Calculated properties

- clean W(110) surface, bis(acetylacetonato)dioxomolybdenum adsorbed on a full inhibitor layer of butanethiol (bound by BuSH → C4H9S* + ½ H2; 6.1 per nm²), 1.48 nm² surface unit cell: optB88-vdW//r²SCAN+rVV10 (remark: not checked against measurements) molecular adsorption energy (negative if bound) -0.89 eV